DFT results

B20 ruthenium monosilicide
functional: Boltzmann equation in r2SCAN
off-diagonal share of the lattice thermal conductivity at room temperature from r2SCAN Boltzmann transport: 1.04 %
κL,max/κL,min at room temperature (r2SCAN, BTE): 1.00
r2SCAN BTE phonon thermal conductivity κph in the direction of poorest heat conduction at room temperature: 15.96 W/mK
mean fractional phonon linewidth at room temperature from r²SCAN Boltzmann transport calculations: 0.66 %
isotropic average of the lattice thermal conductivity tensor at room temperature (Boltzmann transport, r2SCAN meta-GGA): 15.96 W/mK
direction-averaged κL (r2SCAN, 300 K, 20 nm grains): 5.14 W/mK

Cu2HgSiTe3S in Cm
functional: Boltzmann equation in r2SCAN
off-diagonal share of the lattice thermal conductivity at room temperature from r2SCAN Boltzmann transport: 7.01 %
κL,max/κL,min at room temperature (r2SCAN, BTE): 1.25
r2SCAN BTE phonon thermal conductivity κph in the direction of poorest heat conduction at room temperature: 0.96 W/mK
mean fractional phonon linewidth at room temperature from r²SCAN Boltzmann transport calculations: 3.98 %
isotropic average of the lattice thermal conductivity tensor at room temperature (Boltzmann transport, r2SCAN meta-GGA): 1.12 W/mK

Al4Sb3P in I-42m
functional: Boltzmann equation in r2SCAN+rVV10
off-diagonal share of the lattice thermal conductivity at room temperature from r2SCAN Boltzmann transport: 0.00 %
κL,max/κL,min at room temperature (r2SCAN, BTE): 1.19
r2SCAN BTE phonon thermal conductivity κph in the direction of poorest heat conduction at room temperature: 31.12 W/mK
mean fractional phonon linewidth at room temperature from r²SCAN Boltzmann transport calculations: 0.40 %
average lattice thermal conductivity at room temperature (r2SCAN+rVV10): 35.0 W/mK

Cu2AlBS4 in I-4
functional: Boltzmann equation in r2SCAN
off-diagonal share of the lattice thermal conductivity at room temperature from r2SCAN Boltzmann transport: 2.02 %
κL,max/κL,min at room temperature (r2SCAN, BTE): 1.19
lattice thermal conductivity along the least conductive direction at room temperature (r2SCAN): 6.73 W/mK
mean fractional phonon linewidth at room temperature from r²SCAN Boltzmann transport calculations: 2.00 %
isotropic average of the lattice thermal conductivity tensor at room temperature (Boltzmann transport, r2SCAN meta-GGA): 7.17 W/mK

Al2SbP in I-42d
functional: Boltzmann equation in r2SCAN+rVV10
off-diagonal share of the lattice thermal conductivity at room temperature from r2SCAN Boltzmann transport: 0.46 %
κL,max/κL,min at room temperature (r2SCAN, BTE): 1.08
r2SCAN BTE phonon thermal conductivity κph in the direction of poorest heat conduction at room temperature: 30.23 W/mK
mean fractional phonon linewidth at room temperature from r²SCAN Boltzmann transport calculations: 0.41 %
average lattice thermal conductivity at room temperature (r2SCAN+rVV10): 31.9 W/mK

Mg2PN3 in Cmc2_1
functional: Boltzmann equation in r2SCAN
off-diagonal share of the lattice thermal conductivity at room temperature from r2SCAN Boltzmann transport: 1.46 %
κL,max/κL,min at room temperature (r2SCAN, BTE): 1.40
r2SCAN BTE phonon thermal conductivity κph in the direction of poorest heat conduction at room temperature: 22.60 W/mK
mean fractional phonon linewidth at room temperature from r²SCAN Boltzmann transport calculations: 0.92 %
isotropic average of the lattice thermal conductivity tensor at room temperature (Boltzmann transport, r2SCAN meta-GGA): 27.63 W/mK

Zn2SeS in P3m1
functional: Boltzmann equation in r2SCAN+rVV10
off-diagonal share of the lattice thermal conductivity at room temperature from r2SCAN Boltzmann transport: 0.39 %
κL,max/κL,min at room temperature (r2SCAN, BTE): 1.01
r2SCAN BTE phonon thermal conductivity κph in the direction of poorest heat conduction at room temperature: 18.40 W/mK
mean fractional phonon linewidth at room temperature from r²SCAN Boltzmann transport calculations: 1.53 %
average lattice thermal conductivity at room temperature (r2SCAN+rVV10): 18.48 W/mK

AlSiTe in R-3m
functional: Boltzmann equation in r2SCAN+rVV10
off-diagonal share of the lattice thermal conductivity at room temperature from r2SCAN Boltzmann transport: 0.20 %
κL,max/κL,min at room temperature (r2SCAN, BTE): 14.33
r2SCAN BTE phonon thermal conductivity κph in the direction of poorest heat conduction at room temperature: 2.20 W/mK
mean fractional phonon linewidth at room temperature from r²SCAN Boltzmann transport calculations: 0.48 %
average lattice thermal conductivity at room temperature (r2SCAN+rVV10): 21.7 W/mK